1. junction between BaSnO3 and SrHfO3, strained to LaInO3 (001): a dielectric-dependent hybrid with spin–orbit coupling (remark: this method failed a lab check: barrier for electrons) CBO (second layer − the first layer) 3.378 eV
2. P-43n Ag3PO4(110) on P42/mnm GeO2(100): r2SCAN+rVV10 W_sep 0.86 J/m^2, minimum atom–atom distance between film and substrate 1.93 Å, interface dipole potential -2.42 eV
3. P-6m2 WN(10-12)/Pm-3m SrTiO3(100) interface: r2SCAN+rVV10 (remark: this method failed a lab check: work of separation) W_sep 2.95 J/m^2
4. amorphous SiO2/largely crystalline HfO2 with an oxide layer of 50% Po and 50% Zr: r2SCAN with HSE06's opening (remark: a learned potential made the glass) calculated slab band-gap energy 4.018 eV
5. F-43m NiMnSb(111)/Pm-3n W(111) interface: r2SCAN+rVV10 W_sep 5.06 J/m^2, minimum atom–atom distance between film and substrate 2.53 Å, work function of the film minus that of the substrate -0.37 eV
6. P4/mmm FePd(101)/P42/n Ag4SiO4(110) interface: r2SCAN+rVV10 (remark: this method failed a lab check: work of separation) W_sep 2.22 J/m^2
7. P63/mmc V2AlC(0001) contact on Pm-3m BaZrO3(100): r2SCAN+rVV10 with HSE06 band edges (remark: this method failed a lab check: a barrier's change between two metals on one substrate) Schottky barrier Φ_n 0.48 eV, Schottky barrier Φ_p 4.19 eV
8. Si(001) covered by Sc5Si3, with segregated Ge: DFT (r2SCAN) interfacial energy 0.79 J/m^2